[r2SCAN] low-density amorphous structure of InGaZnO4 at 5.53 grams per cubic centimetre, Zn atom (bonded to 4 O at 1.96 to 2.06 Å), non-defective cell, melt-quench realization 4 (remark: such values missed their lab check; a learned potential made the glass): zinc-67 quadrupolar coupling C_Q = 29.3 MHz, EFG asymmetry parameter η = 0.46
[ωB97X-D3(BJ)] gaseous Co(C2H4)2⁻, triplet, anion of: bis(ethylene)cobalt: q_Hirshfeld(Co) = 0.06 e, Hirshfeld charge on each ethylene ligand = -0.53 e, net Hirshfeld spin population at the Co site = 1.89, Hirshfeld spin population on each ethylene ligand = 0.06
[r2SCAN on r2SCAN+rVV10 geometries] ZnO(0001) (wurtzite, hydroxylated, 5.6 bridging OH/nm²), adsorbed product of the step O-H* + ZrCl4 → O-ZrCl3* + HCl, areal coverage of 0.92 per square nanometer (remark: the slab has an unscreened polarization field; the product may have lower forms): adsorbate-induced vacuum level shift relative to the adsorbate-free surface = 2.26 eV
[B2GP-PLYP-D3(BJ)//ωB97X-D3(BJ)] gas-phase ion-pair formation e⁻ + SiF(OMe)2 → Si(OMe)2⁺ + F⁻ + e⁻ (remark: not checked against measurements): thermochemical threshold at 0 K = 9.61 eV
[ωB97M-V/SMD//B3LYP-D4] the aqueous cleavage of the Si-N bond of Si(NHSiH3)(NH2)2-NHSiH3 (a cluster model of silicon nitride) by HF2⁻, 3 further explicit waters, etchant at 1 mol/L, associative path (remark: this method missed its lab check; in ωB97M-V/SMD it lies below a neighboring minimum, so is no barrier from that side): ΔG(TS3, H transfer) vs. separated reactants at 25 °C = 40.6 kJ/mol
[rev-vdW-DF2] (201)-oriented orthorhombic nickel monosilicide surface in Pnma, outer planes as cut: Si/Si/Ni/Si at depths of 0.0/0.3/0.6/0.8 Å, axes: 5.2 × 3.4 × 5.6 Å (remark: not checked against measurements): WF = 4.94 eV; vs experiment: NiSi (Pnma): work function 4.84 eV
[r2SCAN-D4//ωB97X-D3(BJ)] gas-phase dissociation HiPr-fmd → CH3CHNHCHNCH(CH3)2 + CH3, parent molecule: N,N'-diisopropylformamidine (remark: not checked against measurements): 0 K bond dissociation energy = 3.06 eV
[LAK on r2SCAN geometries] heavily aluminum-doped 3C-SiC (F-43m) with 1.56% carbon-site substitution (7.6×10²⁰ cm⁻³), periodic dopants in the neutral charge state, lattice vectors of the r2SCAN-relaxed undoped host, spin-orbit effects omitted (remark: not checked against measurements; one dopant per cell can't show mixed charge states): host-band free-carrier density normalised to the dopant density = 0.00
[HSE06 on r2SCAN geometries] In-Ga-Zn oxide (amorphous, 2:1:1 metal atomic ratio), In atom (bonded to 6 O at 2.08 to 2.64 Å), non-defective cell, melt-quench realization 4 (remark: such values missed their lab check, which had only other elements; a learned potential made the glass): ¹¹⁵In quadrupolar coupling constant C_Q = -256 MHz
[harmonic transition-state theory on optB88-vdW//rev-vdW-DF2] the reaction CCCCC* → CCC* + C2* on Co/Si-terminated CoSi(100) (remark: the same calculation in rev-vdW-DF2 missed its lab check on barriers): base-10 logarithm of the forward reaction rate constant in s⁻¹ at 200 °C = 1.8, base-10 logarithm of the forward reaction rate constant in s⁻¹ at 300 °C = 3.8, base-10 logarithm of the forward reaction rate constant in s⁻¹ at 400 °C = 5.1, log10 kb (s⁻¹ per site, unit coverages) at 300 °C = 3.3
[rev-vdW-DF2] coherent epitaxial Ni film on Rh(110) (remark: the same calculation in r2SCAN+rVV10 missed its lab check on wetting): film growth energy per atom for ML 1 with unstrained bulk metal as the reference (negative sign = wetting) = -0.10 eV, ΔE per atom for adding monolayer 2 from unstrained bulk metal = 0.21 eV, change in surface free energy from the first ML at 0 K, with the metal chemical potential set to the bulk metal = -0.16 J/m2, burial energy per atom of the first monolayer, below the substrate's top layer = 0.31 eV
[rev-vdW-DF2] HfNI2 on Hf/N-terminated HfN(100) (remark: this method missed its lab check; the program warned about an electronic state): reaction energy to form it from solid hafnium and gaseous HI, NH3 and H2 = -5.50 eV
[optB88-vdW//rev-vdW-DF2] MoO(acac)* → MoO* + acac* on Mo(321), acac: acetylacetonate (remark: this method puts whole depositions too far uphill): ΔE_rxn (species adsorbed separately) = 0.18 eV
[r2SCAN+rVV10] AlCl3 on amorphous SiO2 (4.1 F per nm²), undissociated, 0.69 molecules/nm² (remark: not checked against measurements; one small patch, and a learned potential made the glass; the surface is metastable, as it has a lower form): adsorption energy relative to ½ Al2Cl6 = -0.18 eV
[PBEsol] polar orthorhombic HfO2 (space group 29) with cation-site Be at 3.12% and compensating O vacancies on 1.56% of the O sublattice, stress-free cell, one SQS of composition Hf31BeO63, uniform +P to -P reversal, polar ↔ spacer layers (remark: not checked against measurements): reaction energy of polarization switching, E_final − E_initial, without dopant rearrangement = -3.5 meV per formula unit, ½ΔP on switching, c-axis component = 47.9 μC/cm2
[ωB97M-V//ωB97X-D3(BJ)] gas-phase dissociation AlMe(NiPr2)⁺ → AlMe + NiPr2⁺ (rearranged) (remark: not checked against measurements): fragmentation energy at 0 K = 1.92 eV
[LAK on r2SCAN geometries] amorphous In-Ga-Zn oxide (In:Ga:Zn = 1:1:2), O atom (bonded to 3 In and 1 Zn at 1.96 to 2.30 Å), defect-free, quenched sample 5 (remark: such values missed their lab check; a learned potential made the glass): C_Q (e²qQ/h) of ¹⁷O = -1.82 MHz
[r2SCAN] V3GeN in Cmcm, r2SCAN structure, axes a < c < b (remark: a lower, magnetic state may exist): ballistic conductance per unit area across the (111) plane = 0.640 ×10¹⁵ S/m²
[PBE0-D3(BJ)//ωB97X-D3(BJ)] the gas-phase dissociation Hacnac → acnac + H, parent molecule: 4-methylamino-3-penten-2-one, acnac: the neutral radical of the 4-methylamino-3-penten-2-onato ligand (remark: not checked against measurements): 0 K bond dissociation energy = 4.01 eV
[HSE06 (relaxed in HSE06)] self-trapped holes (a peroxide at charge +2) in amorphous In-Ga-Zn oxide (In:Ga:Zn = 1:3:6), on atoms within a few Å of an O site at the top of the valence band, originally bonded to Zn at 1.96 Å, Zn at 1.96 Å, Zn at 2.02 Å, Zn at 2.04 Å (remark: a learned potential made the glass; not checked against measurements, and a related check on crystals missed; one site in one model): (2+/0) charge transition level below the CBM = 1.72 eV, (2+/0) charge transition level above the VBM = 0.87 eV
[rev-vdW-DF2] the reaction Mo(NH2)Br3* → Mo(NH)Br3* + H* on Mo/N-terminated β-Mo2N(001) (remark: this method puts whole depositions too far uphill; the program warned about an electronic state): ΔE_rxn (species adsorbed separately) = 0.01 eV
[r2SCAN + transition-state theory with a kT/h prefactor] a Ga dangling bond (backed by two As and one O) near the interface of Al2O3 on Ga-terminated GaAs(001), 0.8 Å into the GaAs from interface 1, the upper cation-terminated (001) face of GaAs against Al2O3, total charge 0, reaction: Ga-H → bare Ga + H in a nearby bond (remark: one path at one site in one model; the bonds that change differ from those named; a higher saddle may be missing; not checked against measurements): common logarithm of the forward rate coefficient in s⁻¹, with zero-point correction, at 125 °C = -13.9, common logarithm of the forward rate coefficient in s⁻¹, with zero-point correction, at 400 °C = -2.7, log10 of the ZPE-corrected reverse rate constant in s⁻¹ at 125 °C = 4.6, log10 of the ZPE-corrected reverse rate constant in s⁻¹ at 400 °C = 8.2
[PBE0-D3(BJ)//ωB97X-D3(BJ)] gas-phase dissociative ionization e⁻ + GaMe2(OH) → GaMe(OH)⁺ + CH3 + 2 e⁻ (remark: not checked against measurements): thermochemical threshold at 0 K = 9.80 eV
[PBE0-D3(BJ)//ωB97X-D3(BJ)] gaseous MoCp2Me2, name: bis(cyclopentadienyl)dimethylmolybdenum (remark: not checked against measurements): IP_vert = 5.98 eV, adiabatic ionization energy (AIE) = 5.78 eV, adiabatic EA = 0.11 eV, vertical detachment energy (VDE) of the anion = 0.95 eV
[RPBE//rev-vdW-DF2] bond scission of adsorbed COOH that gives COH* and O* on nickel (111) (remark: not checked against measurements): ΔE_rxn (species adsorbed separately) = -0.06 eV
[scalar-relativistic Hartree-Fock] pair of neutral V and Pd atoms in vacuum, lowest-energy state found, zero impact parameter, as a function of c.m. collision energy (remark: not checked against measurements): turning-point distance for a collision energy of 3 eV = 1.819 angstrom, turning-point distance for a collision energy of 10 eV = 1.556 angstrom, turning-point distance for a collision energy of 30 eV = 1.295 angstrom, turning-point distance for a collision energy of 100 eV = 1.033 angstrom, turning-point distance for a collision energy of 300 eV = 0.809 angstrom, turning-point distance for a collision energy of 1000 eV = 0.599 angstrom
[B3LYP-D4/C-PCM with no outer waters] [Ru(C3H4N2)(OH)(H2O)4]2+ cation in aqueous media, octahedral, doublet, ligand bound by 1 ring N, protonated at ring N; ligand, in any protonation state: pyrazole: max. harmonic vib. freq. = 3804 cm-1
[LAK with a full core hole on r2SCAN geometries] In-Ga-Zn oxide (amorphous, 1:3:2 metal atomic ratio), O atom (neighbours Zn at 1.95 Å (which has 4 O), Zn at 2.04 Å (4 O), In at 2.10 Å (5 O), In at 2.14 Å (6 O)), pristine, quenched model 2, 1 eV broadening, energies calibrated against the measured ZnO peak (remark: not checked against measurements; a learned potential made the glass): O K-edge absorption cross section at the 1st of 4 peaks = 0.93 Mb, O K-edge XANES peak height (absolute cross section, 2nd of 4 peaks) = 0.86 Mb, σ_peak (O K-edge XAS, peak 3 of 4) = 0.67 Mb, oxygen K-edge X-ray absorption cross section at peak 4 of 4 = 0.39 Mb
[r2SCAN] cubic cobalt disilicide in Fm-3m, Ru diffusing interstitially: net atomic charge of Ru from Bader analysis, lowest-energy state = -0.80 e, m_Ru, lowest-energy state = 0.0 μ_B, relaxation volume in the lowest-energy state = 8.7 Å^3, d_min(Ru-Si) in the lowest-energy configuration = 2.44 angstrom, d_min(Ru-Co) in the lowest-energy configuration = 2.63 angstrom
[HISS] O vacancy that has trapped two H in amorphous In–Zn oxide of composition In:Zn = 1:5 (remark: a learned potential made the glass; not checked against measurements; in r2SCAN it would probably ionise first at some sites): standard deviation of the minimum single-jump activation energy across sites (H hopping among metals, charge 0) = 0.24 eV
[r2SCAN] A-type lanthana, pair made of the H interstitial and the H interstitial (H(i)–H(i)), charge +2, at a 4-fold site of O, C1 but nearly Cs symmetry, local vibrational mode: the 6th highest of 6, shared by the defect's H and H: mode kinetic energy fraction on the second of the defect's two H atoms = 0.81, proportion of the vibrational mode's kinetic energy carried by one atom of the defect's hydrogen pair = 0.17, inclination to the c axis of the motion of the other atom of the defect's hydrogen pair = 30 degrees
[optB88-vdW//r2SCAN+rVV10] amorphous TiO2 with 4.1 OH/nm², tricarbonyl(trimethylenemethane)ruthenium adsorbed on a full inhibitor layer of bis(dimethylamino)dimethylsilane (bound by SiMe2(NMe2)2 + H* → SiC4H12N* + C2H7N; 2.0 per nm²), less one molecule per cell,, 1.46 nm² of surface per supercell (remark: not checked against measurements; one patch of a glass that a learned potential made): ΔE_ads for the molecularly adsorbed state (negative = stable) = -0.94 eV